Calculated properties

Calculations on the gas-phase oxidative addition of CH₄ to IrCl(CO)₂ to form IrH(CH₃)Cl(CO)₂ with CCSD(T)//ωB97X-D3(BJ) (remark: the same calculation in ωB97M-V missed its lab check on transition metals' reaction enthalpies) yield a reaction enthalpy at 298 K of -1.0 kJ/mol.
Calculations on the gas-phase reaction Hf(CH3O)(MeCp)2(CH3) + B(OH)(OSiH3)2 → Hf(OB(OSiH3)2)(CH3O)(MeCp)2 + CH4 (second reactant: a molecular model of boron's hydroxyl; surface modeled: silica) with r2SCAN-D4//ωB97X-D3(BJ) (remark: not checked against measurements) yield a reaction enthalpy at 298 K of -185.5 kJ/mol.
Calculations on the gas-phase ligand exchange TiCpCl3 + AlCl3 → TiCl4 + AlCpCl2 with PBE0-D3(BJ)//ωB97X-D3(BJ) (remark: not checked against measurements) yield a reaction enthalpy at 298 K of 76.2 kJ/mol.
With r2SCAN-D4//ωB97X-D3(BJ), we obtain for the gas-phase protolysis Rh(CH2CHCH2)(CO)2 + CH3CH2OH → Rh(CH3CH2O)(CO)2 + CH3CHCH2 (remark: the same calculation in ωB97M-V missed its lab check on transition metals' reaction enthalpies) a reaction enthalpy at 298 K of 69.9 kJ/mol.
Calculations on the gas-phase protolysis NbH3Cp2 + HCl → NbH2Cp2Cl + H2 with r2SCAN-D4//ωB97X-D3(BJ) (remark: the same calculation in ωB97M-V missed its lab check on transition metals' reaction enthalpies) yield a reaction enthalpy at 298 K of -72.1 kJ/mol.
With ωB97M-V//ωB97X-D3(BJ), we obtain for the gas-phase ligand exchange GaH2(C2H5) + BH3 → GaH3 + BH2CH2CH3 (remark: not checked against measurements) a reaction enthalpy at 298 K of -30.3 kJ/mol, a Gibbs energy of reaction at 100 °C and 1 bar of -32.3 kJ/mol, a Gibbs energy of reaction at 200 °C and 1 bar of -32.9 kJ/mol, a Gibbs energy of reaction at 300 °C and 1 bar of -33.4 kJ/mol and a Gibbs energy of reaction at 400 °C and 1 bar of -34.0 kJ/mol.
Calculations on the gas-phase reaction CH3C(CH3)NCHCH2 → CH3C(CH3)NH + C2H2 with CCSD(T)//PBE0-D3(BJ) (remark: not checked against measurements) yield a reaction enthalpy at 298 K of 137.7 kJ/mol.
With CCSD(T)//ωB97X-D3(BJ), we obtain for the gas-phase protolysis PtHCl(CO)2 + H2 → PtH2(CO)2 + HCl (remark: the same calculation in ωB97M-V missed its lab check on transition metals' reaction enthalpies) a reaction enthalpy at 298 K of 32.6 kJ/mol.
Calculations on the gas-phase protolysis Ru(acac)2(CO)2 + HCOOH → Ru(HCOO)(acac)(CO)2 + Hacac (Hacac: acetylacetone (enol), acac: acetylacetonate) with PW6B95-D3(BJ)//ωB97X-D3(BJ) (remark: the same calculation in ωB97M-V missed its lab check on transition metals' reaction enthalpies) yield a reaction enthalpy at 298 K of 32.8 kJ/mol.
With PW6B95-D3(BJ)//ωB97X-D3(BJ), we obtain for the silyl-transfer reaction SiH₂I₂ + Si₂Cl₆ → SiH₂ISiCl₃ + SiCl₃I in the gas phase (remark: not checked against measurements) a reaction enthalpy at 298 K of 2.5 kJ/mol.
With r2SCAN-D4//ωB97X-D3(BJ), we obtain for the gas-phase oxidative addition of CH₃OH to Rh(CH₂CHCH₂)(CO)₂ to form RhH(CH₂CHCH₂)(CH₃O)(CO)₂ (remark: the same calculation in ωB97M-V missed its lab check on transition metals' reaction enthalpies; the path may end in a higher isomer of the product) a reaction enthalpy at 298 K of 68.4 kJ/mol.
Calculations on the gas-phase protolysis Ru(Me-amd)2(CO)2 + N2H4 → Ru(Me-amd)(NH2NH)(CO)2 + HMe-amd (HMe-amd: N,N'-dimethylacetamidine, Me-amd: N,N'-dimethylacetamidinate) with ωB97M-V//ωB97X-D3(BJ) (remark: this method missed its lab check on transition metals' reaction enthalpies) yield a reaction enthalpy at 298 K of 57.3 kJ/mol, a Gibbs energy of reaction at 100 °C and 1 bar of 49.6 kJ/mol, a Gibbs energy of reaction at 200 °C and 1 bar of 45.9 kJ/mol, a Gibbs energy of reaction at 300 °C and 1 bar of 41.9 kJ/mol and a Gibbs energy of reaction at 400 °C and 1 bar of 37.6 kJ/mol.